{"formula": "bare Mo(110) versus amorphous Si3N4 with 4.3 NH2 and 4.3 NH per nm²", "case": "initial uptake of MoCl5 after the inhibitor tris(dimethylamino)(methyl)silane (100 Pa; a layer with a one-molecule gap in each cell wherever it stays), p_precursor = 10 Pa", "xc": "transition-state theory on r2SCAN+rVV10 (no better than guessing on published processes)", "remark": "this method missed its lab check on sticking probabilities; first steps on ideal surfaces, not a film's selectivity; one patch of a glass that a learned potential made; the slab has a lower form; this approach missed its lab check on selectivity; uptake on Mo(110) may be too high; uptake on Si3N4 may be too high", "log10 of the ratio of the uptake rate on Mo(110) to that on Si3N4 at 250 °C": 0.0, "log10 of the ratio of the uptake rate on Mo(110) to that on Si3N4 at 400 °C": 0.1}